Computed values

r2SCAN gives orthorhombic FrF3 [P2_12_12_1, no. 19] a distance to the next valence band of 0.00 eV.
r2SCAN+rVV10 gives monoclinic NaGeSe2 [P2/m, no. 10] a distance to the next valence band of 0.03 eV.
r2SCAN+rVV10 predicts that rhombohedral Li4SmY3Te8 [R-3m, no. 166] has a distance to the next valence band of 0.00 eV.
r2SCAN+rVV10 gives Cs2Mg3SiAs4 [C222] a distance to the next valence band of 0.20 eV.